First-principles data

## Mn$_{2}$Fe$_{5}$Al (I4/mmm, tetragonal)
optB88-vdW results
electronic density of states near the Fermi level (within about 0.2 eV): 1.162 states/eV per atom
spin polarization near the Fermi level: 54.50 %
largest atomic spin magnetic moment: 2.385 μB

## KAlTe$_{2}$ (I4/mcm, tetragonal)
HSE06 results
computed E$_{g}$^dir: 2.595 eV
Hill shear modulus: 11.99 GPa
isotropic Young's modulus in the Voigt–Reuss–Hill (VRH) scheme: 29.68 GPa
relative energy vs. the C2/c polymorph: -1.70 meV per atom
isotropic Poisson ratio (VRH): 0.237
longitudinal sound speed in the polycrystalline material: 2.929 km/s

## Sb$_{3}$GaS$_{4}$Te$_{2}$ (Cm, monoclinic), in the unit cell of In$_{3}$GaS$_{4}$Te$_{2}$
r²SCAN results
electronic density of states near the Fermi level (within about 0.2 eV): 0.130 states/eV per atom

## HfTiVSe$_{6}$ (Cm, monoclinic), [010] axis strained uniaxially by -1.5%
PBEsol+DMFT results
computed band gap E$_{g}$: 0.00 eV